Calculated properties

Compound  System  Functional  Remark  Result
InSb (F-43m) with Se on 3.12% of the Sb sites (4.5×10²⁰ cm⁻³)  periodic array of neutral dopants, at the undoped r2SCAN+rVV10 lattice, no spin-orbit coupling  HSE06 on r2SCAN geometries  this method missed its lab check  BM shift (undoped host, RBA, same electron density n) 1.046 eV; optical effective mass of the undoped host in the rigid-band approximation at the same electron concentration 0.177 m_0; rigid-band unscreened plasma energy of the pristine host at equal electron density 1.87 eV
tellurium-doped InSb (F-43m) with a dopant concentration of 2.3×10²⁰ atoms/cm³ (1.56% of the antimony replaced)  periodic doping, neutral charge state, lattice vectors held at pristine r2SCAN+rVV10 values, SOC off  TASK on r2SCAN geometries  the same calculation in HSE06 missed its lab check; the sampled k-points may miss some valleys  absorption-edge upshift ΔE (undoped host + jellium, same electron concentration n) 0.956 eV; conductivity effective mass of the undoped host with an equal electron concentration in jellium 0.175 m_0; bare plasma energy of the jellium-doped host at the same electron density 1.33 eV
2H-CdS (P6₃mc) doped with I at 6.25% of the S sites (1.2×10²¹ I per cm³)  periodic doping, neutral charge state, lattice vectors held at pristine r2SCAN+rVV10 values, SOC off  HSE06 on r2SCAN geometries  this method missed its lab check  BM shift (undoped host, RBA, same electron density n) 1.634 eV; optical effective mass of the undoped host in the rigid-band approximation at the same electron concentration 0.481 m_0; rigid-band unscreened plasma energy of the pristine host at equal electron density 1.89 eV
crystalline GaAlAs2 (P-4m2) with 6.8×10²⁰ cm⁻³ of Be impurities at 6.25% Al-site occupancy  ordered alloy, neutral dopants in a periodic supercell, undoped r2SCAN lattice parameters, without SOC  DFT (r2SCAN)  the same calculation in HSE06 missed its lab check  optical band gap widening of the undoped host with the same number of holes in the rigid-band model 0.266 eV; optical effective mass of the undoped host at the same hole concentration in the rigid-band approximation 0.484 m_0; unscreened plasma frequency ħω_p (rigid-band model of the undoped host, same hole density) 1.40 eV
silicon-doped InSb (F-43m) with a dopant concentration of 9.0×10²⁰ atoms/cm³ (6.25% of the antimony replaced)  periodic doping, neutral charge state, lattice vectors held at pristine r2SCAN+rVV10 values, SOC off  LAK on r2SCAN geometries  the same calculation in HSE06 missed its lab check  optical band gap widening of the undoped host with the same number of holes in the rigid-band model 0.600 eV; optical effective mass of the undoped host at the same hole concentration in the rigid-band approximation 0.405 m_0; unscreened plasma frequency ħω_p (rigid-band model of the undoped host, same hole density) 1.75 eV
GaAlAs2 (P-4m2) containing 1.4×10²¹ C atoms/cm³ in place of 6.25% of the As atoms  ordered alloy, neutral dopants in a periodic supercell, undoped r2SCAN lattice parameters, without SOC  DFT (r2SCAN)  the same calculation in HSE06 missed its lab check  optical band gap widening of the undoped host with the same number of holes in the rigid-band model 0.392 eV; optical effective mass of the undoped host at the same hole concentration in the rigid-band approximation 0.510 m_0; unscreened plasma frequency ħω_p (rigid-band model of the undoped host, same hole density) 1.92 eV
InP (F-43m) with a substitutional calcium concentration of 1.2×10²¹ cm⁻³ (6.25% of the indium sublattice)  periodic doping, neutral charge state, lattice vectors held at pristine r2SCAN+rVV10 values, SOC off  LAK on r2SCAN geometries  the same calculation in HSE06 missed its lab check  optical band gap widening of the undoped host with the same number of holes in the rigid-band model 0.461 eV; optical effective mass of the undoped host at the same hole concentration in the rigid-band approximation 0.575 m_0; unscreened plasma frequency ħω_p (rigid-band model of the undoped host, same hole density) 1.71 eV